{"formula": "IrCl3(H2O)3⁺ (aq)", "case": "octahedral, S = 1/2", "xc": "B3LYP-D4/C-PCM with no outer waters", "min. bond length (Ir-Cl) [Å]": 2.266, "maximum Ir–Cl bond length [Å]": 2.304, "shortest iridium–water bond length [Å]": 2.079, "largest Ir–O_w bond distance [Å]": 2.111}
{"formula": "[IrCl5(H2O)]⁻ anion in water", "case": "octahedral, S = 1/2", "xc": "B3LYP-D4/C-PCM with no outer waters", "min. bond length (Ir-Cl) [Å]": 2.338, "maximum Ir–Cl bond length [Å]": 2.347, "bond length R(Ir–OH₂) [Å]": 2.146}